Computed values

* HgZnSiSe<sub>4</sub> (space group I-4, #82): PBE lowest optical phonon frequency at Γ (imaginary shown as negative) 44.00 1/cm
* ZrMoO<sub>5</sub> (space group I4mm, #107): SevenNet-l3i5 (machine-learned potential) lowest optical phonon frequency at Γ (imaginary shown as negative) -161.8 1/cm